With ωB97X-D3(BJ), we obtain for the gas-phase protolysis Cu(hfac)(vtms) + N2H4 → Cu(NH2NH)(vtms) + Hhfac (Hhfac: hexafluoroacetylacetone (enol), hfac: hexafluoroacetylacetonate, vtms: vinyltrimethylsilane, SiC5H12) a length of the new copper–nitrogen bond in the first reaction product of 1.81 Å, a Mayer's bond order for the new copper-nitrogen bond in the first-listed product of 0.95, a Hirshfeld partial charge on the Cu atom of the first product of 0.40 e, a d(H–O) of the new bond in the second product of 0.99 Å and a H-O Mayer BO (bond formed, product 2) of 0.88.
With ωB97X-D3(BJ), we obtain for the transition state of the gas-phase protolysis Cu(iPr-amd) + (CH3)2NNH2 → Cu(CH3N(CH3)NH) + HiPr-amd (singlet path; HiPr-amd: N,N'-diisopropylacetamidine, iPr-amd: N,N'-diisopropylacetamidinate) a Cu···N separation in the bond undergoing cleavage of 1.92 Å, a Cu–N Mayer BO (bond being broken) of 0.60, a H···N separation in the bond undergoing cleavage of 1.32 Å, a H–N Mayer BO (bond being broken) of 0.56, a length of the forming Cu–N bond of 1.94 Å and a Mayer's bond order for the nascent copper-nitrogen bond of 0.68.